Computed values

At the ωB97X-D3(BJ) level, the homogeneous gas reaction Ga(C₂H₅)₃ + Br → Ga(CH₃CH)(C₂H₅)₂ + HBr (abstraction by Br) shows a Hirshfeld charge on the Ga in the first product of 0.46 e, a Br-H distance (new bond in the second product) of 1.42 Å, a Br-H Mayer bond order (new bond in the second product) of 0.99 and a Hirshfeld charge on the Br in the second product of -0.10 e.